Calculated properties

PBEsol ΔSCF on r²SCAN+rVV10 geometries predicts that a surface O atom (bonded to Si; accepting an H bond from N, accepting an H bond from O; 0.2 Å below the adsorbate-free surface's top heavy atom) beside reacted NMe3 (turned into C3H10N (with H from the slab, with no bond to the surface)) on amorphous SiO2 with 4.1 OH per nm² (coverage 0.69 per nm²) (remark: its lab check passed, but had no case like this; one small patch, and a learned potential made the glass; the surface is metastable, as it has a lower form; other products may be lower) has an O 1s BE (vs. E_vac of the adsorbate-free surface, one-point calibration to experiment) of 536.12 eV and a ΔBE(O 1s) vs. the substrate peak of -2.04 eV.
r²SCAN ΔSCF on r²SCAN+rVV10 geometries predicts that an O atom (bonded to H and C) of intact adsorbed HCOOH on clean α-Al2O3(0001) (coverage 0.73 per nm²) (remark: at best metastable, as a reacted form is lower; less sure, as electrons probably drifted into a level that the hole pulls down) has an O 1s BE (vs. E_vac of the adsorbate-free surface, one-point calibration to experiment) of 541.37 eV, a ΔBE(O 1s) vs. the substrate peak of 6.03 eV and a final-state contribution to the O 1s core-level shift relative to the substrate peak of 1.35 eV.
r²SCAN ΔSCF on r²SCAN+rVV10 geometries gives a surface O atom (bonded to 2 H and 2 Hf; donating an H bond to O; 0.5 Å below the adsorbate-free surface's top heavy atom) beside reacted SOCl2 (split into ClOS (on Hf and O) and Cl (on Hf)) on hydroxylated monoclinic HfO2(-111), with 2.3 terminal OH and 2.3 bridging OH per nm² (coverage 0.76 per nm²) (remark: its lab check passed, but had no case like this; other products may be lower) an O 1s BE (vs. E_vac of the adsorbate-free surface, one-point calibration to experiment) of 539.56 eV, a ΔBE(O 1s) vs. the substrate peak of 4.35 eV, an O 1s XPS shift due to initial-state effects, measured from the substrate's own peak of 2.75 eV and a final-state contribution to the O 1s core-level shift relative to the substrate peak of 1.60 eV.
r²SCAN ΔSCF on r²SCAN+rVV10 geometries gives a surface O atom (bonded to H, and to Si of the adsorbate; donating an H bond to O; 1.8 Å above the adsorbate-free surface's top heavy atom) beside reacted SiHCl3 (split into Cl2H2OSi (with OH from the slab, with no bond to the surface) and Cl (on Si)) on Si(100)(2×1) with 0.5 ML OH and 0.5 ML H paired on each dimer, with OH confined to one side of the row (coverage 0.85 per nm²) (remark: its lab check passed, but had no case like this; other products may be lower) an O 1s BE (vs. E_vac of the adsorbate-free surface, one-point calibration to experiment) of 536.79 eV.